DFT results

Within r2SCAN meta-GGA, Agᵢ diffusion in TaC in Fm3̄m is found to have a QTAIM charge of Ag in the ground-state configuration of -0.68 e, an Ag magnetic moment in the lowest-energy configuration of 0.0 Bohr magnetons, a relaxation volume in the lowest-energy state of 24.1 Å³, a minimum Ag-C distance in the ground state of 2.08 angstrom and a minimum Ag-Ta distance in the ground state of 2.50 angstrom.
Within r2SCAN meta-GGA, an Ag atom occupying a C lattice site in Ta₂C in P3̄m1 is found to have an Ag Bader charge of -1.03 e, a magnetic moment on the Ag atom of 0.0 Bohr magnetons, an Ω_rel of 16.8 Å³, a shortest silver-tantalum distance of 2.49 angstrom and a shortest silver-carbon distance of 3.13 angstrom.